transition-state theory on HSE06-D3(BJ)//r²SCAN+rVV10 run on amorphous HfO₂ with 6.7 OH/nm², reaction O-H* + HfCl4 → O-HfCl3* + HCl at a full inhibitor layer of dichlorodimethylsilane (bound by SiMe2Cl2 + H* → SiC2H6Cl* + HCl; 3.3 per nm²), A = 1.19 nm², P = 10 Pa (remark: not checked against measurements; one patch of a glass that a learned potential made; with estimated vibrations) finished: log₁₀ of the net reaction rate per surface site (s⁻¹) at 150 °C, side reactions ignored = -15.6, log₁₀ of the net reaction rate per surface site (s⁻¹) at 250 °C, side reactions ignored = -12.8, log₁₀ of the net reaction rate per surface site (s⁻¹) at 350 °C, side reactions ignored = -11.0